First-principles data

crystal  system  method  remark  result
(2×1) Si(100) with H on every dimer atom, one each  etch step (*Si)2(*SiH)SiF + HF(g) + H2O(g) → (*Si)2SiF2 + *SiH2 + H2O(g) (HF breaking the Si-Si dimer bond, with H2O as the proton's relay), 1.18 nm² surface cell  transition-state theory on HSE06-D3(BJ)//r²SCAN+rVV10  r2SCAN+rVV10 missed its lab check on barriers  log10 of the rate constant (s⁻¹) from the adsorbed state at 25 °C -5.9; log10 of the rate constant (s⁻¹) from the adsorbed state at 250 °C 1.4; log10 of the rate constant (s⁻¹) from the adsorbed state at 600 °C 5.2
otherwise H-covered Si(110)  reaction GeH4(g) → GeH3* + H* (dissociative adsorption) at two bonded surface atoms (bare Ge and bare Ge), 1.25 nm² cell  transition-state theory on HSE06-D3(BJ)//r²SCAN+rVV10 with a ωB97M-V cluster correction  r2SCAN+rVV10 missed its lab check on barriers  log10 of the rate constant in s⁻¹ from the adsorbed state at 800 °C 8.0; log10 of the rate constant in s⁻¹ from the adsorbed state at 1000 °C 8.7